First-principles data

compound & case & theory & remark & transition-state destabilisation relative to the clean surface, both energies referenced to the gas (positive = less stable) [eV] \\
\hline
reaction Rh(acac)(cod)* → Rh(CH3C(O)CHC(CH2)O)(cod)* + H* on Rh(211) precovered with 1.1 acac per nm² & 1.78 nm² cell, acac: acetylacetonate, cod: 1,5-cyclooctadiene & r2SCAN+rVV10//rev-vdW-DF2 & the same calculation in rev-vdW-DF2 missed its lab check on clean surfaces' barriers; the clean surface was searched harder than the layer; the slab's lower magnetic state isn't used & 0.04 \\
the reaction Ru(CH2CHCH2)2(cod)* + O* → Ru(CH2CHCH2)2* + cyclo[CH(O)CH2CH2CHCHCH2CH2CH]* on Ru(0001) precovered with 7.5 O per nm² & 1.59 nm² cell, cod: 1,5-cyclooctadiene & RPBE//rev-vdW-DF2 & only an estimate, as no saddle converged; the clean surface's cell may differ in width; the clean surface's value is doubtful & 3.03 \\